First-principles data

| formula | space group | case | method | remark | result |
|---|---|---|---|---|---|
| elementary step C2H5* → CH3CH* + H* on the Al/Cu-terminated η2-CuAl(001) surface, with cell axes ordered b < c < a | - | - | rev-vdW-DF2 | this method missed its lab check | E_a from the adsorbed reactant 1.71 eV |
| near-interface V_P-F defect in a pseudomorphic In0.5Ga0.5As/InP(001) heterostructure | - | 2.3 Å deep in InP, measured from interface 1 | HISS | one site in one model; includes a wider rearrangement of the stack; its depth differs with its charge; not checked against measurements | binding energy E_b referenced to an isolated F atom, positive for a bound state, with the defect charge unchanged at -1 4.48 eV |
| GaAs (110) surface, bare before adsorption, with 0.7 × 10¹⁴ O atoms/cm² adsorbed | - | removal of one surface atom as GaO(g), in-plane supercell area: 1.35 nm2 | rev-vdW-DF2//r²SCAN+rVV10 | not checked against measurements; a rebuilt layer, which a real surface needn't reach; an upper bound | removal energy at the easiest site found, with any ligands taken from the surface 5.89 eV |
| a-InGaO (In:Ga = 1:2) | - | H on metal at an O vacancy holding two H (charge 0) | LAK on r²SCAN geometries | such values missed their lab check, which had only other elements; a learned potential made the glass; some sites include a lasting rearrangement of the glass | ²H nuclear quadrupole coupling constant C_Q (mean absolute value, 16 sites) 0.079 MHz; smallest absolute ²H quadrupole coupling constant C_Q among 16 sites 0.029 MHz; largest ²H NMR quadrupolar coupling magnitude C_Q in a set of 16 sites 0.101 MHz; standard deviation (1σ) of the magnitude of the ²H quadrupolar coupling constant C_Q over 16 sites 0.016 MHz; ²H NQCC magnitude abs(C_Q), averaged over the 9 sites where it is bonded to 1 Ga 0.081 MHz; ²H NQCC magnitude abs(C_Q), averaged over the 4 sites where it is bonded to 2 Ga 0.088 MHz |
| the reaction HI* → H* + I* on Al-terminated γ-TiAl(110) precovered with 7.3 I per nm² | - | 1.37 nm² cell | harmonic transition-state theory on rev-vdW-DF2 | this method missed its lab check on clean surfaces' barriers; the layer has a lower arrangement that the search missed; the surface itself rearranges; counts from the reactant's rearranged layer; the search may have missed a lower arrangement of the layer; may include a further rebuilding of the surface | log10(reaction probability per collision from the gas) at 300 °C, site blocking by the layer ignored -3.2 |
| Ir(111) (clean) | - | band of the rock of CH3 bonded to Ir (mixed with the rock of CH3 bonded to Ga; 2 modes per cell) at the reacting site after the step GaMe3 → GaMe2* + Me*, slab model with a cell area of 1.0 nm² | GGA-PBEsol | such values missed their lab check in r2SCAN+rVV10; the product may have lower forms | intensity-weighted mean harmonic frequency 724 cm-1 |
| H-terminated Si(111) with 5.2 H per nm² replaced by F | - | one impact of a neutral 50 eV Ar atom, perpendicular impact on a slab at 0 K, lateral offsets of 1.28 Å from F lying 1.6 Å above the uppermost host atom and 1.25 Å from Si lying 0.1 Å below it, depth positive below that atom | r²SCAN molecular dynamics | one trajectory, not a mean | projectile depth after 0.8 fs -4.52 Å; projectile depth after 5 fs -3.88 Å; projectile depth after 9.2 fs -3.23 Å; projectile depth after 13.4 fs -2.59 Å; projectile depth after 17.8 fs -1.98 Å; projectile depth after 22.5 fs -1.36 Å |
| 6-coordinate surface site on α-AlF3(01-12) | - | reaction Al* + 3 F* + 2 SiH4(g) → Al vacancy + AlH2F(g) + 2 SiH3F(g) at a top Al atom (originally bonded to 6 F), in-plane supercell area: 1.92 nm2 | ωB97M-V//r²SCAN+rVV10 | r2SCAN+rVV10 missed its lab check on which materials etch | overall reaction energy per atom removed 6.58 eV |
| rutile GeO2 | P42/mnm | interstitial H, charge +1, no free-carrier scattering, 1e20 defects/cm³ | HSE06 (partly with r²SCAN force constants) + T-matrix and Boltzmann transport | the same calculation in r2SCAN missed its lab check on dopants that give free carriers; the defect's scattering is probably a little low | mode-averaged phonon-defect scattering rate at ν = 1.5 THz 0.11 ns⁻¹; mode-averaged phonon-defect scattering rate at ν = 2 THz 0.33 ns⁻¹; mode-averaged phonon-defect scattering rate at ν = 3 THz 1.9 ns⁻¹; mode-averaged phonon-defect scattering rate at ν = 4 THz 8.5 ns⁻¹; mode-averaged phonon-defect scattering rate at ν = 6 THz 29 ns⁻¹; mode-averaged phonon-defect scattering rate at ν = 8 THz 31 ns⁻¹ |
| polar orthorhombic (Pca21) HfO2 with Er on 6.25% of the cation sites and compensating vacancies on 1.56% of the O sites | - | (001) film, ε_xx = ε_yy = -2%, single SQS cell (Hf30Er2O63), lowest unconstrained switching pathway found, 32 f.u. switched | HSE06 on r²SCAN+rVV10 geometries | not checked against measurements; the path passes a structure below both polar states | ΔE_sw (switching barrier) 31.1 meV per formula unit |
| wurtzite-structured Al0.67Sc0.33N(0001) thin film with ruthenium (0001) top and bottom electrodes shorted together | - | 8 cation planes thick, ordered alloy with zigzag chains of the rarer cation, hcp Ru strained to fit the film, abrupt single-domain model, with 2/3 N added for each outermost cation at its top interface, polarized toward the top interface | r²SCAN+rVV10 | not checked against measurements | shift in the top-electrode electron injection barrier, referenced to the stoichiometric interface 0.36 eV |
| amorphous In-Ga-Zn oxide (In:Ga:Zn = 4:1:1) | - | O atom (bonded to 3 In and 1 Zn; 3.53 Å from the defect) at interstitial H (charge -1; as H on metal; nearest metals Zn at 1.6 Å, In at 1.9 Å, Ga at 2.8 Å, In at 2.9 Å and Ga at 3.0 Å) | HSE06 on r²SCAN geometries | such values missed their lab check; a learned potential made the glass; usually not the lowest form at this charge; includes a lasting rearrangement of the glass | NQCC C_Q for ¹⁷O -2.16 MHz |
| pristine Si0.5Ge0.5(100) with buckled dimers in a p(2×2) arrangement | - | C atom (in C8H13Pt; bonded to 3 C) of reacted Pt(MeCp)Me3 (split into C8H13Pt (on Ge and Si) and CH3 (on Si)), areal coverage of 0.82 per square nanometer | HSE06 ΔSCF on r²SCAN+rVV10 geometries | its lab check passed, but had no case like this; one random arrangement of the alloy; other products may be lower; less sure, as electrons probably drifted into a level that the hole pulls down | C 1s binding energy (referenced to the vacuum level of the adsorbate-free surface, calibrated to one measured line) 289.80 eV |
| a-HfO2 (6.7 OH/nm²) | - | band of the Hf-O stretch of O bonded to two Hf (mixed with the Hf-O stretch of OH bonded to two Hf; one mode per cell) at the reacting site before the step O-H* + O-HfCl3* → (O)2HfCl2* + HCl (earlier: HfCl4 binds at O-H and loses Cl as HCl), slab model with a cell area of 1.2 nm² | GGA-PBEsol | one small patch, and a learned potential made the glass | average bond length for the stretching mode 2.011 Å |
| Al3Ni2 | P-3m1, #164 | Fe on the Ni site | optB86b-vdW on r²SCAN geometries | - | local magnetic moment on Fe 0 Bohr magnetons |
| bare rutile TiO2(110) | - | ordered monolayer of the thiol C12H23F3S (R-SH → RS* + H*, R = 12,12,12-trifluorododecyl, H* on a surface anion) | r²SCAN+rVV10 on rev-vdW-DF2 geometries | this kind of calculation missed its lab check; sensitive to the slab's thickness; at one density or more, not every molecule is bonded to the surface; at one density or more, protons moved, so the layer isn't quite the equation's product | packing density with the lowest energy per molecule among 2.61, 3.49 and 3.92 2.61 molecules/nm² |
| gas-phase conversion of RhH2Cl to RhH3 via protonolysis by H2 with release of HCl | - | - | collision-limit rate theory on PW6B95-D3(BJ)//ωB97X-D3(BJ) | the same calculation in ωB97M-V missed its lab check on rates; no saddle was found, and the real rate may be far lower | log10 of the upper-bound bimolecular rate constant in cm³/(molecule·s) at 100 °C (high-pressure limit) -13.0; log10 of the upper-bound bimolecular rate constant in cm³/(molecule·s) at 200 °C (high-pressure limit) -12.1; log10 of the upper-bound bimolecular rate constant in cm³/(molecule·s) at 300 °C (high-pressure limit) -11.5; log10 of the upper-bound bimolecular rate constant in cm³/(molecule·s) at 400 °C (high-pressure limit) -11.1 |
| Zn_2 on β-Si3N4(10-10) (4.5 NH2 nm⁻² and 4.5 NH nm⁻²) | - | adsorption only, no surface reaction | HSE06+D3(BJ)//r²SCAN+rVV10 | the same calculation in r2SCAN+rVV10 missed its lab check | total energy difference, heaped or upright configuration minus flat-lying configuration 0.27 eV |
| a-SnO2 | - | reaction Sn-O + HBr → Sn-Br + H-O of one molecule with one Sn-O bond, after reaction at a single typical 2.05 Å bond, target Sn originally 6-fold coordinated by O, leaving O 3-fold by Sn at 102° and 130° to the bond | r²SCAN+rVV10 | a learned potential made the glass; other bonds change too | internuclear distance r between the attacked tin and the leaving oxygen 3.24 Å; Sn(attacked)–Br(molecule) distance 2.64 Å; separation of the migrating hydrogen from the molecule-derived bromine 3.05 Å; interatomic distance between the departing O and the migrating H 1.02 Å |
| InAl3As4 | P-43m | Na on In's site, an ordered alloy | HSE | not converged with the cell's size | acceptor level (0/−1) above E_v 0.58 eV; acceptor level (0/−1) below E_c 1.57 eV; double acceptor level (−1/−2) above E_v 0.84 eV; double acceptor level (−1/−2) below E_c 1.31 eV |
| non-crystalline In–Ga–Zn oxide with [In]:[Ga]:[Zn] = 1:1:2 | - | In atom (bonded to 5 O; 2.70 Å from the defect) at interstitial H (charge +1; as a hydroxyl; nearest metals Ga at 2.5 Å, Zn at 2.6 Å, Ga at 2.7 Å, In at 2.7 Å and In at 2.8 Å) | r²SCAN | not checked against measurements; a learned potential made the glass; includes a lasting rearrangement of the glass; without the cell's charged background, about 0.2 eV higher per unit of positive charge; with the core hole its sign may differ | initial-state ΔBE(In 1s) vs. the In mean in the defect-free film 0.16 eV; In 1s binding energy shift without final-state effects, relative to the same atom in the absence of the defect 0.25 eV |
| the gas-phase protolysis Hf(N(CH3)2)4 + H2O2 → Hf(N(CH3)2)3(OOH) + HN(CH3)2 | - | - | ωB97X-D3(BJ) | - | length of the reacting Hf–N bond in the first reactant 2.05 Å; Hf-N Mayer BO (reacting bond, reactant 1) 1.04; Hirshfeld partial charge on the Hf atom of the first reactant 0.70 e; H–O bond length (reacting bond, second reactant) 0.97 Å; Mayer bond order of the second reactant's reacting hydrogen–oxygen bond 0.98 |
| monolayer boron phosphide on a polar monolayer of α-In2Se3-type Ga2S3 | - | 2×2 on √3×√3 cells, rotated by 30°, the polar layer strained to fit, the polar layer's dipole away from boron phosphide, which lies on its sixfold side | r²SCAN+rVV10 | not checked against measurements | valence band edge of boron phosphide relative to the vacuum below the polar layer -4.037 eV |
| α-Al2O3(0001), initially bare, with O replaced by 2 F at 7.3 per nm² | - | recoil ejection of AlF from the surface, outward-normal kick to the whole AlF group incl. shared ligands, 2 Al-O, 3 Al-F and 1 F-Al bonds to the surface, Al 1.30 Å below the highest atom, 1.37 nm² cell, 0 K, one trajectory, 8.921 eV recoil, departing fragment = kicked atoms plus ligands that stayed on them, minus any that broke away | r²SCAN molecular dynamics | may be off, as the trajectory didn't conserve energy well | height of the departing fragment above its starting position at 8.88 fs 0.52 Å; height of the departing fragment above its starting position at 19.06 fs 1.02 Å; height of the departing fragment above its starting position at 31.86 fs 1.53 Å; height of the departing fragment above its starting position at 47.88 fs 2.04 Å; height of the departing fragment above its starting position at 64.65 fs 2.51 Å; height of the departing fragment above its starting position at 84.25 fs 3.01 Å |